crystal  case  method  remark  shortest Co-Co bond length in the cluster [Å]  distance to the nearest surface O atom [Å]  q<sub>B</sub>(cluster) [e]  net Hirshfeld spin moment of the cluster [μB]  adhesion energy relative to the free cluster frozen in its supported geometry (positive = bound) [eV]
supported Co_4 cluster on bare m-WO<sub>3</sub>(001)  most stable isomer not lying flat on the surface  r2SCAN+rVV10  an atom lies within the surface; the heaped form may be barely stable, or a saddle  2.17  1.88  2.39  8.7  7.51